{"formula": "ε-FeSi-type nickel monosilicide", "case": "tin at the nickel position, 1 out of 16", "xc": "DFT-r2SCAN", "N(E) within ~0.4 eV of E_F [states/eV per atom]": 0.335}
{"formula": "Pd2SbTe3", "sg": "P-3, #147", "case": "niobium at the antimony position, 1 out of 6", "xc": "DFT-HSE06", "N(E) within ~0.4 eV of E_F [states/eV per atom]": 0.391}
{"formula": "TaIrSi", "sg": "Pnma", "case": "Nb substituting for Ta, 1 in 8", "xc": "DFT-PBEsol", "N(E) within ~0.4 eV of E_F [states/eV per atom]": 0.326}
{"formula": "VB3", "sg": "C2/m", "xc": "vdW-DF3-opt1", "N(E) within ~0.4 eV of E_F [states/eV per atom]": 0.185}
{"formula": "MnPdTe2", "sg": "R3m, #160", "case": "bismuth at the tellurium position (next to 3 Mn and 1 Pd), 1 out of 14", "xc": "rev-vdW-DF2", "N(E) within ~0.4 eV of E_F [states/eV per atom]": 0.531, "spin polarization around the Fermi energy [%]": 18.40, "cell spin magnetic moment [μ_B]": 24.12, "highest spin magnetic moment among all atomic sites [μ_B]": 3.600}
{"formula": "BaGePtSr", "sg": "R3m, #160", "xc": "DFT-r2SCAN", "N(E) within ~0.4 eV of E_F [states/eV per atom]": 0.727}
{"formula": "L12 trinickel silicide", "case": "iridium at the silicon position, 1 out of 8", "xc": "DFT-PBEsol", "N(E) within ~0.4 eV of E_F [states/eV per atom]": 0.889}
{"formula": "ordered Ga1.5Al0.5NP", "sg": "Cm, #8", "xc": "DFT-PBEsol", "N(E) within ~0.4 eV of E_F [states/eV per atom]": 0.084}